Computed values

MnMg2LaH8 in P-3m1 by r²SCAN shifted to the HSE06 gap -> refractive index at long wavelengths 2.35, electronic permittivity 5.53, refractive index at 589 nm 2.53, birefringence at long wavelengths 0.245, birefringence at 589 nm 0.323, onset of direct absorption at 1 per μm 2.76 eV
C9H12O3S in P21 by r²SCAN+rVV10 shifted to the HSE06 gap -> refractive index at long wavelengths 1.71, electronic permittivity 2.91, refractive index at 589 nm 1.74, birefringence at long wavelengths 0.145, birefringence at 589 nm 0.165, Abbe number 30
LuKPo2 in R-3m by r²SCAN+rVV10 shifted to the HSE06 gap -> refractive index at long wavelengths 2.73, electronic permittivity 7.45, refractive index at 589 nm 3.26, birefringence at long wavelengths 0.221, birefringence at 589 nm 0.561, onset of direct absorption at 1 per μm 2.26 eV
UBa2O3N in Immm by r²SCAN shifted to the HSE06 gap -> refractive index at long wavelengths 2.09, electronic permittivity 4.36, refractive index at 589 nm 2.14, birefringence at long wavelengths 0.196, birefringence at 589 nm 0.221, Abbe number 29